With PET-MAD (a learned potential), we obtain for a (10-15) ruthenium grain boundary with fluorine atoms occupying interstices 1 and 2 a segregation energy per defect of -2.49 eV, a grain boundary energy of -0.703 J/m2 and a grain boundary excess volume of 1.03 angstrom. With PET-MAD (a learned potential, grain ang: 16, relaxed ang: 12), we obtain for the Σ = 11 (332) boundary in iridium with chlorine segregated to both the large-volume and the small-volume substitutional site a segregation energy per defect of -2.24 eV and a grain boundary excess volume of 1.29 angstrom. With PET-MAD (a learned potential), we obtain for the germanium atom moving along the Si⁰–Si³⁺–O pathway in model A of the interface between (111) silicon and SiO2 (entry 1, with Si–Si distance 2.34 Å and Si–O–Si angle 117°) a final-state energy relative to the initial state of the hop of 1.96 eV and a migration barrier of 1.98 eV. With r²SCAN, we obtain for sample 2 of the contact of amorphous Ti0.33Si0.67 on silicon with Si replaced by Al at plane 3, site 4 (4 Si neighbours) a volume increase due to the dopant of -1.05 Å3, a residual energy after dopant removal of 0.00014 eV and an absolute residual volume change after dopant removal of 0.43 Å3. Calculations on site-to-site hopping of sodium along the Si⁰–Si²⁺–O linkage at the SiO2/Si(001) boundary (model A, entry 10, Si–Si bond of 2.37 Å, Si–O–Si bond angle of 138°) with PET-MAD (a learned potential) yield a final-state energy relative to the initial state of the hop of -1.99 eV and a migration barrier of 0.333 eV. Calculations on SiHCl insertion into H3Si-NH2 with MP2 (PySCF) yield a dissociation energy of the complex back to reactants of 91.21 kJ mol⁻¹, an insertion TS energy relative to isolated reactants of -27.46 kJ mol⁻¹ and a ΔE_rxn of -209.44 kJ mol⁻¹. With kinetic Monte Carlo on BEEF-vdW (VASP), we obtain for the O adlayer formed by exposing a monolayer of Pt on Ir(111) to 30 langmuir of O2 at 400 K an O coverage of 0.00 ML. With r²SCAN, we obtain for a (10-12) grain boundary in Ru with C at interstitial site 1 and a vacancy at the expanded site, in a 2-fold supercell a segregation energy per defect of -0.702 eV, a grain boundary energy of 1.66 J/m2, a grain boundary excess volume of 0.588 angstrom and a specific grain boundary resistance of 0.6714 fΩ m². Calculations on the Cu Σ5(310) GB with interstitial S (site 1) in a 2× supercell with PET-MAD (a learned potential) yield a segregation energy per defect of -0.516 eV, a grain boundary energy of 0.745 J/m2 and a grain boundary excess volume of 0.566 angstrom. With BEEF-vdW (VASP, free layers: 2, layers: 4), we obtain for O/Fe(110) (ε = +3%) an adsorption energy E_ads of O at 1/4 monolayer of -3.20 eV, a differential O adsorption energy from 1/4 to 1/2 ML of -2.25 eV, an adsorption energy of oxygen on increasing the coverage from 1/2 to 1 ML of -1.41 eV and an ω_⊥ of adsorbed O at θ = 1/4 ML of 447 cm⁻¹. Calculations on Si0.5Ge0.5 contacted by an amorphous Ti0.50(Si,Ge)0.50 film incorporating phosphorus on silicon site 6 (adjacent to 4 Ti, 1 Ge and 1 Si, sample 12) with a tunnelling model on r²SCAN (our DFT code, unrelaxed) yield a log10 of the specific contact resistivity in Ω·cm² of -8.87. Calculations on chemisorbed O on 1 ML Rh/Cu(111) strained by +1% with BEEF-vdW (Quantum ESPRESSO) yield an adsorption energy E_ads of O at 1/4 monolayer of -1.99 eV, a differential O adsorption energy from 1/4 to 1/2 ML of -0.996 eV, an adsorption energy of oxygen on increasing the coverage from 1/2 to 1 ML of 0.0409 eV, a work function change at 1/4 ML of 0.42 eV and an ω_⊥ of adsorbed O at θ = 1/4 ML of 544 cm⁻¹. Calculations on O/Hf(0001) (ε = +1.5%) with HSE06 (VASP) (remark: may be unconverged) yield a work function change at 1/4 ML of -0.28 eV. With HSE06 + SOC, we obtain for sample 2 of the contact of amorphous Co0.50Si0.50 on silicon with Si replaced by As at plane 3, site 1 (4 Si neighbours) a bulk-to-site segregation energy of -0.962 eV and a Φ_Bn shift of -0.750 eV. Calculations on a Σ27(552) grain boundary in Mo with r²SCAN yield a grain boundary energy of 2.26 J/m2, a grain boundary excess volume of 0.291 angstrom and a specific grain boundary resistance of 0.682 fΩ m². Calculations on O migration along Si²⁺–BH–Si⁴⁺ (BH replacing O) at a thick Si(001)/SiO2 interface (model F, across 25, ∠Si–O–Si = 159°) with PET-MAD (a learned potential) yield a final-state energy relative to the initial state of the hop of -0.369 eV and a migration barrier of 2.41 eV. Calculations on Mo Σ5(310) GB + P_i (site 1) + S_Mo (loose site) with PET-MAD (a learned potential) yield a segregation energy per defect of -1.38 eV, a grain boundary energy of -1.17 J/m2 and a grain boundary excess volume of 1.79 angstrom. With HSE06 + SOC, we obtain for sample 1 of the contact of amorphous Zr0.50Si0.50 on silicon with Si replaced by As at plane 4, site 1 (4 Si neighbours) a bulk-to-site segregation energy of -0.666 eV and a Φ_Bn shift of -0.918 eV. With HSE06 + SOC, we obtain for B_Ge at the a-Ti0.50(Si,Ge)0.50/Si0.5Ge0.5 interface (wide sample 6, plane 1, site 6, neighbors: 1 Ti, 1 Ge, 2 Si) a bulk-to-site segregation energy of 0.0333 eV and a Φ_Bn shift of 0.0481 eV. Calculations on the magnesium defect of charge +2 moving along an O-Si⁴⁺-O unit in the amorphous SiO2 network (structure A, around site 41, 128° and 150° Si-O-Si bridges) with HSE yield a defect formation energy relative to the atom in c-Si and an equally charged host of -11.9 eV and a final-state energy relative to the initial state of the hop of -0.0167 eV. Calculations on oxygen adsorbed on Sc(0001) with r²SCAN (our DFT code, four layers) yield an adsorption energy E_ads of O at 1/4 monolayer of -6.84 eV, a work function change at 1/4 ML of -0.04 eV and an ω_⊥ of adsorbed O at θ = 1/4 ML of 285 cm⁻¹. With LDA (VASP, on a learned potential's structure, mesh ang: 40), we obtain for the Ru(20-23) GB with O_i at sites 1 and 3 and O_Ru at the large-volume site a segregation energy per defect of -1.81 eV and a grain boundary energy of -0.94 J/m2. Calculations on the -2%-strained Ag/Pt/Pd(111) surface (one Ag layer) with adsorbed oxygen with PET-MAD (a learned potential) yield an adsorption energy E_ads of O at 1/4 monolayer of -1.05 eV, a differential O adsorption energy from 1/4 to 1/2 ML of 0.108 eV, an adsorption energy of oxygen on increasing the coverage from 1/2 to 1 ML of 1.65 eV and an ω_⊥ of adsorbed O at θ = 1/4 ML of 449 cm⁻¹. Calculations on O* on +4%-strained Pt/Pt/Os(0001) with r²SCAN (VASP, free layers: 2, k points: 12, layers: 4, spin orbit: False) yield an adsorption energy E_ads of O at 1/4 monolayer of -1.22 eV, a differential O adsorption energy from 1/4 to 1/2 ML of -0.83 eV, a work function change at 1/4 ML of 0.16 eV and an ω_⊥ of adsorbed O at θ = 1/4 ML of 444 cm⁻¹.